Computed values

DFT (r2SCAN) run on zinc-blende SiC, (B_C–B_C) defect complex finished: binding energy (positive if they attract) (B_C(0) + B_C(+1) → B_C–B_C(+1)) = 0.85 eV, binding energy (positive if they attract) (B_C(0) + B_C(0) → B_C–B_C(0)) = 0.86 eV, binding energy (positive if they attract) (B_C(-1) + B_C(0) → B_C–B_C(-1)) = 0.49 eV, binding energy (positive if they attract) (B_C(-1) + B_C(-1) → B_C–B_C(-2)) = -0.46 eV